surface-bound F atom on a slab of TiSi(210) with Si and Ti in the top layer, axes b < c < a, 1.0 F atoms/nm², most stable site
functional: rev-vdW-DF2
maximum atomic displacement d_max in the host: 0.39 Å
host-lattice distortion energy E_dist: 0.40 eV

t-Hf0.5Zr0.5O2 (100) slab in vacuum (P42/nmc, 8 cation layers), bare slab biaxially strained by -3%, Hf and Zr on alternating cation planes, indices based on a 3.6 × 3.6 × 5.2 Å unit cell
functional: r2SCAN+rVV10
remark: this method missed its lab check; the film left that phase as it relaxed, and what it became depends on the search
deviation of the cation interplanar spacing d_1,2 from its bulk value (planes indexed from the surface, averaged over the two film surfaces): -2.8 %
deviation of the cation interplanar spacing d_2,3 from its bulk value (planes indexed from the surface, averaged over the two film surfaces): 6.4 %
deviation of the cation interplanar spacing d_3,4 from its bulk value (planes indexed from the surface, averaged over the two film surfaces): 7.1 %
deviation of the cation interplanar spacing d_4,5 from its bulk value (planes indexed from the surface, averaged over the two film surfaces): 4.2 %

amorphous InGaO_x (In/Ga = 1/2), In atom (bonded to 5 O; 3.99 Å from the defect) at an O vacancy (charge +2; the missing O was bonded to 2 Ga; nearest metals Ga at 1.9 Å, Ga at 2.7 Å, Ga at 2.8 Å, In at 2.8 Å and Ga at 3.1 Å)
functional: LAK on r2SCAN geometries
remark: such values missed their lab check, which had only other elements; a learned potential made the glass
¹¹⁵In quadrupolar coupling constant C_Q: -233 MHz

ZnSe, titanium atom occupying a zinc lattice site (Ti_Zn), spin-polarized, total moment 0 μB at charge state +2 and 1 μB at charge state +1
functional: DD-r2SCAN
remark: such values missed their lab check
full width at half maximum of the emission band at 0 K for electron capture at charge +2: 0.24 eV

the reaction CH3CH2OH* → CH3CH2O* + H* on Mo(110) precovered with 1.8 CH2CHCHCH2 per nm², 1.12 nm² cell
functional: harmonic transition-state theory on rev-vdW-DF2
remark: this method missed its lab check on clean surfaces' barriers; the layer has a lower arrangement that the search missed
log10 kf(200 °C) in s⁻¹: 12.3
log10 kf(300 °C) in s⁻¹: 12.5
log10 kf(400 °C) in s⁻¹: 12.6
log10 of the backward rate constant in site⁻¹ s⁻¹ at 300 °C and unit coverages: -3.5

the aqueous cleavage of the Si-Si bond of SiH(OH)-Si on an edge of a ten-atom cage cut from silicon and capped with H, as on a (100) face (a cluster model of silicon) by NH2O⁻, 3 further explicit waters, etchant at 1 mol/L, associative path
functional: ωB97M-V/SMD//B3LYP-D4
remark: this method missed its lab check
ΔG‡ component at 25 °C from the electronic energy in vacuum: 41.2 kJ mol⁻¹
continuum solvation contribution to the Gibbs energy of activation at 25 °C: 5.6 kJ mol⁻¹
contribution of the zero-point energy change to the free energy of activation at 25 °C: -6.2 kJ mol⁻¹
thermal contribution to the activation enthalpy (excluding zero-point energy) at 25 °C: -1.4 kJ mol⁻¹
ΔG‡ − ΔH‡ at 25 °C (entropic term, −TΔS‡): 3.4 kJ mol⁻¹

CuAu-I ordered InGaAs2 in P-4m2, vacancy of In next to interstitial H, In and Ga in alternate (001) planes (the real alloy is mostly random), charge -1, Cs symmetry
functional: RPBE at r2SCAN's lattice
H–As bond length at the defect (64-site supercell, single k-point): 1.538 Å

β-Ga2O3 in C2/m, magnesium–nitrogen complex (Mg_Ga–N_O), charge +3, spin 1/2, on the O site with 3 Ga at a mean 1.91 Å and the Ga site with 6 O at a mean 2.00 Å, about C1 symmetry, nucleus: N with 2 O at 1.34 Å and 1 Ga at 2.17 Å, part of the defect and with the most spin
functional: HSE06
¹⁴N A-tensor eigenvalue of smallest magnitude: 6.64 MHz
¹⁴N principal hyperfine coupling constant (middle by magnitude): 7.39 MHz
principal ¹⁴N hyperfine coupling constant of largest magnitude: 122 MHz
core spin-polarisation contribution to the ¹⁴N Fermi contact term: -38.1 MHz

baddeleyite (ZrO2), niobium–hydrogen complex (Nb_Zr–H_i), energetically preferred configuration in each charge state
functional: HSE06
remark: not checked against measurements
donor level (1+/0) above Ev: 3.65 eV
shift per unit pressure of the (+1/0) defect level measured from the valence band edge, ET − EV: -8 meV/GPa
∂(E_CBM − ε(+1/0))/∂P: 5 meV/GPa

cubic HfN in Fm-3m, Bi impurity, chemical potentials bounded by the elemental phases or spontaneous vacancy formation, competing compounds not considered
functional: PBEsol on r2SCAN geometries
remark: the same calculation in r2SCAN missed its lab check
equilibrium activation energy Q for diffusion via Hf vacancies in the Hf-rich limit, measured from its lowest-energy site: 6.41 eV
Q (V_N mechanism, equilibrium, Hf-rich, from the most stable site): 4.33 eV
Q (V_Hf mechanism, equilibrium, N-rich, from the most stable site): 4.51 eV
equilibrium activation energy Q for diffusion via N vacancies in the N-rich limit, measured from its lowest-energy site: 10.02 eV

free-standing (-111) slab of monoclinic (P21/c) HfO2 with 6 cation layers, bare, 1 Ti_Hf per 44 Å² cell, dopants in the surface cation layer
functional: r2SCAN+rVV10
remark: not checked against measurements
layer-resolved mean bond-vector change on doping, cation layer 1 from the dopant side: 0.14 Å
layer-resolved mean bond-vector change on doping, cation layer 2 from the dopant side: 0.03 Å
layer-resolved mean bond-vector change on doping, cation layer 3 from the dopant side: 0.01 Å
layer-resolved mean bond-vector change on doping, cation layer 4 from the dopant side: 0.00 Å
layer-resolved mean bond-vector change on doping, cation layer 5 from the dopant side: 0.00 Å
layer-resolved mean bond-vector change on doping, cation layer 6 from the dopant side: 0.00 Å

Rh(MeCp) adsorbed on Rh(211) precovered with 5.6 O per nm², lateral cell area: 1.07 nm²
functional: optB88-vdW//rev-vdW-DF2
remark: the same calculation in rev-vdW-DF2 missed its lab check on clean surfaces; an adsorbate's ring lies on the surface, and has nearly left its metal; the search may have missed a lower arrangement of the layer; it binds differently on the clean surface
change in E_ads with respect to the pristine surface (positive = less strongly bound): 0.48 eV

alpha-Al2O3 in R-3c, C on O's site next to La on Al's site, charge -1, spin 1/2, about C1 symmetry, nucleus: O with 4 Al at 1.85 to 1.95 Å, 2.67 Å from the atom with the most spin
functional: HSE06
smallest-magnitude principal value of the ¹⁷O hyperfine tensor: -17.0 MHz
intermediate-magnitude principal value of the ¹⁷O hyperfine tensor: -17.1 MHz
largest-magnitude principal value of the ¹⁷O hyperfine tensor: -27.9 MHz
core-polarization contribution to the ¹⁷O isotropic hyperfine coupling constant: 2.40 MHz

orthorhombic TiSi2 in Fddd, freestanding 0.62 nm (010) film, a the smallest lattice constant and c the largest, thickness 9 atomic layers, Si outermost on each face with the cut 0.72 Å above the next Ti layer, ordered one-sided adsorption of 4.9 H atoms per square nanometer on top, conduction parallel to [100] at 300 K
functional: PBEsol on rescaled r2SCAN geometries
remark: not checked against measurements
ballistic conductance per unit width at E − EF = -0.2 eV: 2.87 G₀/nm
ballistic conductance per unit width at E − EF = -0.1 eV: 2.53 G₀/nm
ballistic conductance per unit width at E − EF = +0.1 eV: 3.14 G₀/nm
ballistic conductance per unit width at E − EF = +0.2 eV: 4.89 G₀/nm

(CH3)3CNH2 on PF3/Ru(0001) at a precoverage of 2.9 PF3/nm², lateral cell area: 1.02 nm²
functional: r2SCAN+rVV10//rev-vdW-DF2
remark: the same calculation in rev-vdW-DF2 missed its lab check on clean surfaces
surface binding energy of the adsorbate, Eb (negative if bound): -1.85 eV
change in E_ads with respect to the pristine surface (positive = less strongly bound): -0.20 eV

Si(111) (top Si atoms each bonded to one OH) after replacing 2.6 OH/nm² with Cl, A = 1.15 nm² per surface cell
functional: r2SCAN+rVV10
remark: from a provisional projection
mean ICOHP of the intact Si–Si back bonds before modification, for surface Si bonded to 1 Cl of the added atoms: -5.62 eV
back-bond strength as mean ICOHP after modification, intact Si–Si bonds of surface Si bonded to 1 added Cl: -5.58 eV

HfO2/SiO2 on strained Si0.75Ge0.25(001) lattice-matched in plane to Si, Si atom (bonded to 1 O at 1.65 Å, 2 Si at 2.32 to 2.35 Å and 1 Sb at 2.63 Å; bonded to the added Sb; 0.6 Å into the Si0.75Ge0.25 from the Si0.75Ge0.25/SiO2 interface at the channel's lower face) at a Si dangling bond (backed by two Ge and one Si) with Sb in place of the Si (charge 0; 0.2 Å into the Si0.75Ge0.25 from the Si0.75Ge0.25/SiO2 interface at the channel's lower face) in a stack
functional: HSE06
remark: one small model of the interface; the alloy is an ordered stand-in
Si IAO charge (ground state): 0.57 e

amorphous InZnO_x (In/Zn = 1/1), Zn atom (bonded to 4 O at 1.88 to 2.18 Å), sample 6, generated by quenching, no defect introduced
functional: HSE06 on r2SCAN geometries
remark: such values missed their lab check; a learned potential made the glass
C_Q(⁶⁷Zn): 34.9 MHz

gaseous ZrH4, name: zirconium tetrahydride
functional: ωB97M-V//ωB97X-D3(BJ)
electron affinity E(optimized neutral) − E(optimized anion): 0.99 eV

gas-phase conversion of SiH2INH2 to SiH2(NH2)2 via protonolysis by NH3 with release of HI
functional: transition-state theory with Eckart tunneling on CCSD(T)//ωB97X-D3(BJ)
remark: the same calculation in ωB97M-V missed its lab check on rates; a lower saddle may exist; its basis overbinds saddles with such heavy atoms, so the barrier is probably too low
log10(k∞/cm³ molecule⁻¹ s⁻¹) at 100 °C: -19.9
log10(k∞/cm³ molecule⁻¹ s⁻¹) at 200 °C: -18.6
log10(k∞/cm³ molecule⁻¹ s⁻¹) at 300 °C: -17.7
log10(k∞/cm³ molecule⁻¹ s⁻¹) at 400 °C: -17.1

gas-phase abstraction Rh(MeCp)(chd) + F → Rh(cyclo[C(CH2)CHCHCHCH])(chd) + HF, chd: 1,3-cyclohexadiene
functional: transition-state theory with Eckart tunneling on PBE0-D3(BJ)//ωB97X-D3(BJ)
remark: not checked against measurements; in ωB97M-V at 300 °C it's limited by collisions, so only an upper bound; overstated, as the saddle lies below the reactants
log10(k∞/cm³ molecule⁻¹ s⁻¹) at 100 °C: -9.3
log10(k∞/cm³ molecule⁻¹ s⁻¹) at 200 °C: -9.2
log10(k∞/cm³ molecule⁻¹ s⁻¹) at 300 °C: -9.2
log10(k∞/cm³ molecule⁻¹ s⁻¹) at 400 °C: -9.2

MgSiO3 (amorphous), reaction Si-O + HCl → Si-Cl + H-O of one molecule with one Si-O bond, at one 1.55 Å bond of the attacked SiO4 unit, selected for low transition-state energy, the leaving O bridging 1 Si and 1 Mg at an angle of 151°
functional: PBE0-D3(BJ) on r2SCAN+rVV10 geometries
remark: a learned potential made the glass
calculated Eg (Γ point, unreacted cell without the molecule): 6.18 eV

single In atom adsorbed at the B step edge (triangular microfacet) of Cu(111)
functional: RPBE
relative energy of the lower-edge step site (terrace = 0): -0.383 eV

single Mo adatom on Al(111) with Cu in a quarter of its top layer
functional: RPBE
remark: not checked against measurements; the adatom is metastable, as it's lower once it enters or rearranges the surface; it may sink or react before it hops; the adatom is partly embedded, or the surface buckles under it; functionals disagree on its spin; the added element's arrangement is assumed
adatom migration barrier for hopping in the most favorable direction: 1.116 eV
activation energy for adatom exchange with a surface atom: 0.045 eV